{"formula": "α-cristobalite SiO2(101) surface with 4.9 single silanol groups per nm²", "case": "band of the Si-O stretch of OH bonded to Si (mixed with the bend of OH bonded to Si; motion of the slab's own bonds; the higher in wavenumber of 2 such; one mode per cell) at the reacting site after the step O-SiMe3* + MoO2Cl2 → O-MoO2Cl* + SiMe3Cl (earlier: SiMe3(NMe2) binds at O-H and loses NMe2 as HNMe2), 1.6 nm² cell", "xc": "rev-vdW-DF2", "remark": "not checked against measurements; the product may have lower forms", "IR intensity per cell with the field normal to the surface [km/mol]": 1.7}